Simulation summary

Task: estimate the PBE result for Ni2RbP2 (I4/mmm).
Answer: formation energy -0.51 eV/atom

Q: What does r2SCAN+U, scaled to measurement give for MgCaCl4 (P2/m)?
A: The energy of Mn²⁺'s emission from r2SCAN+U is 1.97 eV.

Q: What does r²SCAN give for the (0001) Cu6La2Ba surface (P6/mmm) (same orientation, cut at a different position)?
A: The surface energy is 0.84 J/m2.

Q: What does PBE give for the (0001) BaSi2 surface (P6/mmm) (same orientation, cut at a different position)?
A: The surface energy is 0.84 J/m2.